DFT results

r²SCAN gives the point defect Pt(i) in α-quartz GeO2 in P3121, No. 152 (in the lowest-energy configuration along its migration path) (remark: a rival form or path lies close; energies and stresses disagree on it; not checked against measurements) a V_rel (q = 0) of 19.8 Å3.

r²SCAN predicts that Sr on Hf's site next to Ti on Hf's site in HfO2 in Pca21 (in its lowest form at each charge) (remark: not checked against measurements) has a ΔV_rel (q = -2, EF = EV) of 11.5 Å3, a ΔV_rel (q = -2, EF = EC) of 7.9 Å3, a formation energy shift per percent of tensile biaxial (001) strain, q = -2, at EF = EV of -200 meV/% and a strain coefficient of the formation energy for uniaxial stress along [100], tension positive, charge state q = -2, EF = VBM of -34 meV/%.

HSE06 gives Fe on Y's site in cubic Y2O3 in Ia-3 (in its lowest form at each charge) (remark: not checked against measurements) a ΔV_rel (q = -1, EF = EV) of -4.4 Å3 and a ΔV_rel (q = -1, EF = EC) of -9.0 Å3.

HSE06 predicts that Be on Ga's site next to Be on Ga's site in wurtzite GaN in P63mc (in its lowest form at each charge) (remark: the pair may not be bound; not checked against measurements) has a ΔV_rel (q = -2, EF = EV) of -13.1 Å3, a ΔV_rel (q = -2, EF = EC) of -25.3 Å3, a formation energy shift per percent of tensile biaxial (001) strain, q = -2, at EF = EV of 298 meV/%, a strain sensitivity of the defect formation energy under [100] uniaxial tensile stress, signed minimum over orientations (q = -2, Fermi level at VBM) of 98 meV/% and a formation energy change per unit tensile strain under [100] uniaxial stress, highest value over orientations, q = -2, EF at the valence band maximum of 103 meV/%.

DD-r2SCAN predicts that B on C's site next to Cl on C's site in 4H-SiC in P63mc (in its lowest form at each charge) (remark: not checked against measurements) has a V_rel (q = 0) of 16.6 Å3, a rate of change of formation energy with (001) in-plane biaxial tensile strain at charge 0 of -475 meV/%, a rate of change of the formation energy with uniaxial-stress tensile strain along [100], q = 0, lowest value over orientations of -204 meV/% and a strain derivative of the defect formation energy for uniaxial stress along [100] (tensile strain positive), charge state 0, maximum over defect orientations of -160 meV/%.

HSE06 predicts that F on O's site next to Ge on Zr's site in monoclinic ZrO2 in P21/c (in its lowest form at each charge) (remark: not checked against measurements) has a ΔV_rel (q = -1, EF = EV) of 7.5 Å3, a ΔV_rel (q = -1, EF = EC) of 8.1 Å3, a formation energy shift per percent of tensile biaxial (001) strain, q = -1, at EF = EV of -107 meV/% and a strain coefficient of the formation energy for uniaxial stress along [100], tension positive, charge state q = -1, EF = VBM of -76 meV/%.

DD-r2SCAN predicts that the point defect Ni(Sn) in rutile SnO2 in P42/mnm, No. 136 (most stable configuration of each charge state) (remark: not checked against measurements) has a V_rel (q = 0) of -10.5 Å3, a rate of change of formation energy with (001) in-plane biaxial tensile strain at charge 0 of 156 meV/% and a strain coefficient of the formation energy for uniaxial stress along [100], tension positive, charge state q = 0 of 31 meV/%.

r²SCAN gives an Al(Hf)-La(Hf) pair in ZrHfO4 in Pc, No. 7 (ordered phase of the alloy, minimum-energy defect configuration at each q) (remark: not checked against measurements) a ΔV_rel (q = -2, EF = EV) of 10.2 Å3, a ΔV_rel (q = -2, EF = EC) of 6.0 Å3, a formation energy shift per percent of tensile biaxial (001) strain, q = -2, at EF = EV of -154 meV/% and a strain coefficient of the formation energy for uniaxial stress along [100], tension positive, charge state q = -2, EF = VBM of -4 meV/%.

DD-r2SCAN gives a C(Al)-Ca(Al) pair in corundum (Al2O3) (most stable configuration of each charge state) (remark: not checked against measurements) a ΔV_rel (q = -1, EF = EV) of 14.3 Å3 and a ΔV_rel (q = -1, EF = EC) of 6.2 Å3.

r²SCAN predicts that an Au(Si)-In(Si) pair in diamond cubic Si (most stable configuration of each charge state) (remark: the spin is unsure) has a V_rel (q = 0) of 14.2 Å3, a rate of change of formation energy with (001) in-plane biaxial tensile strain at charge 0 of -109 meV/%, a rate of change of the formation energy with uniaxial-stress tensile strain along [110], q = 0, lowest value over orientations of -89 meV/% and a strain derivative of the defect formation energy for uniaxial stress along [110] (tensile strain positive), charge state 0, maximum over defect orientations of -13 meV/%.

r²SCAN gives a Be(In)-Si(In) pair in zinc-blende InP (most stable configuration of each charge state) a V_rel (q = 0) of -41.4 Å3, a lowest (most negative or least positive) strain derivative of the formation energy among defect orientations, (001) biaxial tension, q = 0 of 157 meV/%, an upper bound over defect orientations of the formation energy change per unit tensile biaxial strain in the (001) plane, defect charge 0 of 166 meV/%, a rate of change of the formation energy with uniaxial-stress tensile strain along [110], q = 0, lowest value over orientations of 76 meV/% and a strain derivative of the defect formation energy for uniaxial stress along [110] (tensile strain positive), charge state 0, maximum over defect orientations of 82 meV/%.

HSE06 gives a C(O)-Zn(Ga) pair in β-Ga2O3 in C2/m, No. 12 (most stable configuration of each charge state) (remark: not checked against measurements) a ΔV_rel (q = +3, EF = EV) of 8.6 Å3, a ΔV_rel (q = +3, EF = EC) of 30.9 Å3, a formation energy shift per percent of tensile biaxial (001) strain, q = +3, at EF = EV of -132 meV/% and a strain coefficient of the formation energy for uniaxial stress along [100], tension positive, charge state q = +3, EF = VBM of -40 meV/%.

r²SCAN predicts that an Al(Zn)-P(Te) pair in cubic ZnTe (most stable configuration of each charge state) (remark: not checked against measurements) has a V_rel (q = 0) of -17.9 Å3, a rate of change of formation energy with (001) in-plane biaxial tensile strain at charge 0 of 51 meV/%, a rate of change of the formation energy with uniaxial-stress tensile strain along [110], q = 0, lowest value over orientations of 23 meV/% and a strain derivative of the defect formation energy for uniaxial stress along [110] (tensile strain positive), charge state 0, maximum over defect orientations of 27 meV/%.

DD-r2SCAN predicts that an Al(Si)-B(Si) pair in alpha-quartz SiO2 (most stable configuration of each charge state) (remark: the pair may not be bound; not checked against measurements) has a ΔV_rel (q = -2, EF = EV) of -5.1 Å3, a ΔV_rel (q = -2, EF = EC) of -46.5 Å3, a formation energy shift per percent of tensile biaxial (001) strain, q = -2, at EF = EV of 4 meV/%, a strain sensitivity of the defect formation energy under [100] uniaxial tensile stress, signed minimum over orientations (q = -2, Fermi level at VBM) of -23 meV/% and a formation energy change per unit tensile strain under [100] uniaxial stress, highest value over orientations, q = -2, EF at the valence band maximum of 27 meV/%.

HSE06 predicts that a B(Si)-P(Si) pair in sinoite (Si2N2O) (most stable configuration of each charge state) (remark: not checked against measurements) has a V_rel (q = 0) of -7.6 Å3, a rate of change of formation energy with (001) in-plane biaxial tensile strain at charge 0 of 23 meV/% and a strain coefficient of the formation energy for uniaxial stress along [100], tension positive, charge state q = 0 of -67 meV/%.

r²SCAN predicts that an Ag(Zn)-Li(Zn) pair in zincite (ZnO) (most stable configuration of each charge state) (remark: the pair may not be bound; not checked against measurements) has a ΔV_rel (q = -2, EF = EV) of 2.5 Å3, a ΔV_rel (q = -2, EF = EC) of -0.8 Å3, a formation energy shift per percent of tensile biaxial (001) strain, q = -2, at EF = EV of -10 meV/%, a strain sensitivity of the defect formation energy under [100] uniaxial tensile stress, signed minimum over orientations (q = -2, Fermi level at VBM) of -3 meV/% and a formation energy change per unit tensile strain under [100] uniaxial stress, highest value over orientations, q = -2, EF at the valence band maximum of -1 meV/%.

r²SCAN gives the point defect Ar(i) in TiSi2 in Cmcm, No. 63 (other low-energy position, Ar in place of a host Si pushed off-site, Ar neighbors Ti ×2 and Si ×7, Ar offset 0.69 Å from the nearest regular Si lattice site) (remark: rough, from a coarse k-mesh) a relaxation volume ΔV_rel of 33.1 Å3.

DD-r2SCAN gives a Ti(In)-Zn(In) pair in bixbyite In2O3 (most stable configuration of each charge state) (remark: not checked against measurements) a V_rel (q = 0) of -9.9 Å3, a lowest (most negative or least positive) strain derivative of the formation energy among defect orientations, (001) biaxial tension, q = 0 of 100 meV/%, an upper bound over defect orientations of the formation energy change per unit tensile biaxial strain in the (001) plane, defect charge 0 of 124 meV/%, a rate of change of the formation energy with uniaxial-stress tensile strain along [110], q = 0, lowest value over orientations of 16 meV/% and a strain derivative of the defect formation energy for uniaxial stress along [110] (tensile strain positive), charge state 0, maximum over defect orientations of 70 meV/%.